DFT results

Sn4Bi3 [I-43d], (111) surface by r2SCAN+rVV10 -> surface energy σ 0.48 J m-2
Nb2Ga3Al5Si2 [P321] by PBEsol -> net spin moment 0.00 Bohr magnetons per atom
BaCaSn2Te2O12 [P312] by Boltzmann equation in r2SCAN -> off-diagonal share of the lattice thermal conductivity at room temperature from r2SCAN Boltzmann transport 7.01 %, lattice thermal conductivity anisotropy κ<sub>max</sub>/κ<sub>min</sub> at room temperature (r2SCAN) 3.1, minimum over directions of the r2SCAN lattice thermal conductivity (LTC) at room temperature 2.13 W m-1 K-1, mode-averaged phonon linewidth normalized by frequency at room temperature with the r2SCAN meta-GGA 1.0 %, κ<sub>l</sub>,avg (300 K, phonon BTE, r2SCAN) 5.17 W m-1 K-1
chalcopyrite BeSiN2 [I-42d] by r2SCAN -> density 3.25 g/cm³, energy relative to competing phases -141 meV per atom, cohesive energy 5.91 eV/atom [experimental value: BeSiN2 (wurtzite, P63mc): density 3.24 g/cm³ (X-ray density)]
Au2GaAlS4 [P2/m] by r2SCANh -> low-frequency dielectric constant 10.9
LaHg3P3 [P63/mmc], (10-10) surface by r2SCAN -> surface energy σ 0.48 J m-2
trigonal ZnMgBaP<sub>2</sub> [P3m1, trigonal] by HSE06 -> frequency of the highest optical mode at Γ calculated with the HSE06 hybrid functional, neglecting LO–TO splitting 331 cm^-1, band strength A of the most intense infrared absorption with the HSE06 hybrid functional 884 km/mol per formula unit, HSE06 total integrated infrared absorption intensity per unit volume 21.85 km/mol per Å³, fraction of the total IR intensity in the strongest line (HSE06) 34 %
Hf4PN3 [P63/mmc] by a learned potential, on a structure that the potential relaxed and DFT didn't -> mean atomic volume of the structure optimised with a machine-learned potential and not with DFT 12.95 Å³/atom, MLIP formation energy (MLIP-relaxed structure, no DFT relaxation) -1.697 eV/atom, MLIP energy above competing phases (MLIP-relaxed structure, no DFT relaxation) 92 meV per atom
CdSrO2 [P3m1] by r2SCAN -> rigidity modulus 23 GPa, E-modulus 64 GPa
Zn4Be13S16 [C2] by HSE06 -> theoretical band gap 2.53 eV
half-Heusler GaPtTa, (311)-oriented surface by r2SCAN (remark: may be polar) -> surface energy σ 2.46 J m-2
triclinic NOF<sub>6</sub>B [P1, triclinic] by HSE06 -> theoretical smallest direct gap 4.12 eV
rhombohedral ScVB<sub>2</sub>O<sub>6</sub> [R-3, rhombohedral] by r2SCAN (remark: the magnetic order is undecided) -> maximum magnetic moment on an individual atom 1.58 Bohr magnetons, saturation magnetic polarisation J<sub>s</sub> 0.25 T, FM stabilisation energy against the most favourable competing order 0.0 meV per magnetic atom
monoclinic In<sub>2</sub>K<sub>2</sub>TeS<sub>3</sub> [C2/c, monoclinic] by Meep, on r2SCAN+rVV10 with the gap of HSE06 -> extinction ratio of the wire-grid polariser at a wavelength of 193 nm 34.5 dB, 193 nm transmittance as a wire-grid polarizer 26 %
tetragonal Al<sub>2</sub>SbAs [I-42d, tetragonal], temperature: 300 by r2SCAN -> lattice thermal conductivity along the most conductive direction at room temperature (BTE, r2SCAN) 45.17 W m-1 K-1, isotope-pure κ<sub>ph</sub> at room temperature, averaged over directions (BTE, r2SCAN) 44.74 W m-1 K-1, four-phonon scattering rate of heat-carrying phonons normalized to their total rate at room temperature (Boltzmann equation, r2SCAN functional) 15.0 %, Λ<sub>50</sub> at room temperature (phonon BTE, r2SCAN) 393.3 nm, lattice thermal conductivity κ<sub>a</sub> at room temperature from r2SCAN BTE calculations 45.17 W m-1 K-1, b-axis lattice thermal conductivity at room temperature from the Boltzmann transport equation with r2SCAN 45.17 W m-1 K-1
Be2PtS3 [P-4m2] by r2SCAN -> lattice thermal conductivity κ<sub>a</sub> at room temperature from r2SCAN BTE calculations 60.24 W m-1 K-1, b-axis lattice thermal conductivity at room temperature from the Boltzmann transport equation with r2SCAN 60.24 W m-1 K-1, lattice contribution to the c-axis thermal conductivity at room temperature from Boltzmann transport theory at the r2SCAN level 8.59 W m-1 K-1, Λ<sub>50</sub> at room temperature (phonon BTE, r2SCAN) 87.4 nm, isotope-pure κ<sub>ph</sub> at room temperature, averaged over directions (BTE, r2SCAN) 45.64 W m-1 K-1, four-phonon scattering rate of heat-carrying phonons normalized to their total rate at room temperature (Boltzmann equation, r2SCAN functional) 5.2 %
monoclinic CuPtAs [C2/m, monoclinic] by r2SCAN -> rigidity modulus 27 GPa, E-modulus 75 GPa
rhombohedral Ga<sub>5</sub>O<sub>12</sub>B<sub>3</sub> [R-3c, rhombohedral], temperature: 300 by Boltzmann equation in PET-MAD, on a structure that the potential relaxed and DFT didn't -> average κ<sub>L</sub> at room temperature (MLIP, BTE) 4.93 W m-1 K-1, lattice thermal conductivity along the most conductive direction at room temperature from the Boltzmann transport equation with a machine-learned potential 5.30 W m-1 K-1, min. principal κ<sub>L</sub> (300 K, BTE, MLIP) 4.19 W m-1 K-1, lattice thermal conductivity anisotropy ratio κ<sub>max</sub>/κ<sub>min</sub> at room temperature (BTE, machine-learned potential) 1.27, average isotopically pure lattice thermal conductivity at room temperature (BTE, machine-learning potential) 4.96 W m-1 K-1, mean relative phonon linewidth at room temperature (BTE, machine-learning potential) 2.16 %
trigonal InScSb<sub>2</sub>B<sub>3</sub>N<sub>3</sub>Te<sub>6</sub> [P3, trigonal] by r2SCAN with spin-orbit coupling -> spin splitting at the top of the valence band with the r2SCAN meta-GGA 77 meV, r²SCAN spin-splitting energy ΔE at the CBM 279 meV, r²SCAN linear spin-splitting constant α<sub>CBM</sub> 1.67 eV Å, Rashba-like share of the spin pattern at the bottom of the conduction band (r2SCAN meta-GGA) 100 %, single-axis share of the spin texture at the conduction band minimum in r²SCAN 50 %
monoclinic Ti<sub>2</sub>Al<sub>2</sub>GeO<sub>9</sub> [C2/c, monoclinic] by r2SCAN -> formation energy per atom -2.95 eV/atom
trigonal Hf<sub>2</sub>Se [P-3m1, trigonal] by HSE06 with spin-orbit coupling -> bandgap calculated using HSE06 with SOC 0.00 eV, E<sub>inv</sub> (HSE06, negative for inverted bands) -1.54 eV, topological gap (HSE06) 0.00 eV
tetragonal InBiSe<sub>2</sub> [P4/mmm, tetragonal], (201)-oriented surface by r2SCAN+rVV10 -> vacuum work function 4.36 eV
rhombohedral OsRu<sub>3</sub>Si<sub>4</sub> [R3, rhombohedral], (11-23)-oriented surface by r2SCAN (remark: may be polar) -> surface energy σ 2.37 J m-2
cubic ZnPt<sub>2</sub>Ti [Fm-3m, cubic], (110)-oriented surface by r2SCAN -> vacuum work function 4.63 eV